{"compound": "silanol-terminated SiO2 (α-cristobalite, (101) face) with 4.9 single ≡Si–OH sites per nm²", "system": "C atom (in C4H12NO3Si; bonded to 3 H and C; C-C 1.51 Å) of the adsorbed product of the step O-SiH2(NEt2)* + O3 → O-SiH2(NEtCHMe-OOOH)* (earlier: SiH2(NEt2)2 binds at O-H and loses NEt2 as HNEt2), 0.61 nm⁻² coverage", "method": "r²SCAN on r²SCAN+rVV10 geometries", "remark": "the product may have lower forms", "ground-state Bader charge of C [e]": 0.02, "final-state Bader charge of C, including the core-hole charge [e]": -1.10, "gain in QTAIM electron population of the adsorbate due to the core hole (exaggerates the charge transfer)": 0.06}
{"compound": "hydroxyl-terminated hexagonal La2O3(0001) with a surface OH density of 10.0 nm⁻²", "system": "reacted XeF2 (split into Xe (with no bond to the surface) and 2 × F (on La)), 0.83 nm⁻² coverage", "method": "r²SCAN on r²SCAN+rVV10 geometries", "remark": "one of several forms of this termination; the surface is metastable, as it has a lower form; other products may be lower", "ΔE_vac relative to the adsorbate-free surface [eV]": 0.98}